Computed values

r2SCAN+U predicts that Cu2CrTi3P6O24 (space group P1) has a P 3p electron count per atom (filled states) of 1.0, an occupied P 3p band center relative to the Fermi level of -6.99 eV, an O 2p electron count per atom (filled states) of 5.0 and an occupied O 2p band center relative to the Fermi level of -4.74 eV.